Task: estimate the r²SCAN+rVV10 result for a (100)-oriented surface of monoclinic As1 Bi1 La3 O1 (space group P21/m, no. 11) (top layer La, then As).
Answer: surface energy γ 1.08 J m-2

Task: estimate the r²SCAN+rVV10 result for a (110)-oriented surface of tetragonal tantalum tetratelluride (TaTe4) (space group P4/ncc, no. 130) (top layer 2 Te, then Te).
Answer: surface energy γ 0.28 J m-2

Q: What does r²SCAN give for the (001) surface of β-La2WO6 (space group P212121) (ending in O over O and 2 O)?
A: The surface energy γ is 0.73 J m-2.

Task: estimate the r²SCAN result for a (100)-oriented surface of monoclinic Ca2 O8 Ru3 (space group C2/m, no. 12) (top layer Ca, then 2 O).
Answer: surface energy γ 1.09 J m-2

Q: What does r²SCAN give for the (10-10) surface of Tb3WO6(BO3) (space group P63) (ending in O over O and O)?
A: The surface energy γ is 1.51 J m-2.

Task: estimate the r²SCAN result for a (131)-oriented surface of orthorhombic Cu1 Ge2 La1 (space group Cmcm, no. 63) (top layer Cu, then Ge).
Answer: surface energy γ 0.91 J m-2

Q: What does r²SCAN give for a (10-11)-oriented surface of trigonal As2 Ca1 Cu2 Sr1 (space group P-3m1, no. 164) (top layer half a layer of Ca, then Cu)?
A: The surface energy γ is 0.94 J m-2.

Task: estimate the r²SCAN result for a (100)-oriented surface of monoclinic P1 Se5 Zr4 (space group C2/m, no. 12) (top layer 2 Se, then Zr).
Answer: surface energy γ 0.37 J m-2

Task: estimate the r²SCAN result for a (001)-oriented surface of monoclinic F7 Sn1 Y1 (space group P21/c, no. 14) (top layer F, then F, F (out of SnF), Sn (out of SnF) and 2 F).
Answer: surface energy γ 0.74 J m-2

Q: What does r²SCAN+U give for a (010)-oriented surface of orthorhombic Ni4 O5 Zn1 (space group Immm, no. 71) (top layer Ni4 O5 Zn1, then Ni4 O5 Zn1)?
A: The surface energy γ is 1.08 J m-2.

Q: What does r²SCAN give for a (001)-oriented surface of orthorhombic Ca1 Li1 Si2 (space group Pnma, no. 62) (top layer Si, then Li)?
A: The surface energy γ is 0.84 J m-2.

Q: What does r²SCAN give for a (11-22)-oriented surface of hexagonal Bi3 S1 Sc5 (space group P63/mcm, no. 193) (top layer Bi, then 2 Sc)?
A: The surface energy γ is 0.76 J m-2.

Q: What does r²SCAN give for a (100)-oriented surface of orthorhombic Ca1 S4 Sc2 (space group Pnma, no. 62) (top layer Ca, then S)?
A: The surface energy γ is 0.61 J m-2.

Task: estimate the r²SCAN result for a (001)-oriented surface of Tutton salt Tl2Zn(SO4)2·6H2O (top layer H (out of OH2), then half a layer of H, OH (out of OH2), 2 O, H, Tl, O, SH, O, O, H, ZnO2, H, O, O, SH, O, Tl, H, 2 O, OH2, 2 H, OH2 and 2 O).
Answer: surface energy γ 0.29 J m-2

Q: What does r²SCAN give for a (100)-oriented surface of orthorhombic Er1 Pt1 Zn1 (space group Pnma, no. 62) (top layer Er, then Zn)?
A: The surface energy γ is 1.44 J m-2.

Task: estimate the r²SCAN+U+rVV10 result for a (110)-oriented surface of dittmarite-type NH4CoPO4·H2O (top layer H, then half a layer of H, O and O).
Answer: surface energy γ 0.53 J m-2

Task: estimate the r²SCAN+rVV10 result for a (01-1)-oriented surface of triclinic C18H10CuN4O4 (space group P-1, no. 2) (top layer H (out of CuCONH), then CH, CH (out of C2H), C (out of C2H), N, C, CuCON (out of CuCONH) and C).
Answer: surface energy γ 0.25 J m-2

Task: estimate the r²SCAN result for the (10-10) surface of TiCrAs2 (space group P-3m1) (ending in As over Ti).
Answer: surface energy γ 1.19 J m-2

Task: estimate the r²SCAN result for a (001)-oriented surface of alpha-copper pyrophosphate (space group C2/c, no. 15) (top layer Cu, then 2 O).
Answer: surface energy γ 0.69 J m-2

Task: estimate the r²SCAN+rVV10 result for a (010)-oriented surface of tellurite (tellurium dioxide) (top layer O, then Te, O and O).
Answer: surface energy γ 0.39 J m-2

Task: estimate the r²SCAN result for a (100)-oriented surface of cubic Cu2 Mg1 (space group Fd-3m, no. 227) (top layer half a layer of Mg, then 2 Cu).
Answer: surface energy γ 1.43 J m-2

Q: What does r²SCAN+U give for a (101)-oriented surface of tetragonal Al1 Mo1 O6 Sr2 (space group I4/mmm, no. 139) (top layer half a layer of Al, then SrO3)?
A: The surface energy γ is 1.60 J m-2.

Task: estimate the r²SCAN+U+rVV10 result for a (100)-oriented surface of triclinic Cl13 Mo6 Na1 (space group P-1, no. 2) (top layer Na, then Cl).
Answer: surface energy γ 0.15 J m-2

Q: What does r²SCAN give for the (100) surface of tetragonal PbTiO3 (space group P4mm) (ending in half a plane of PbO over TiO2)?
A: The surface energy γ is 0.82 J m-2.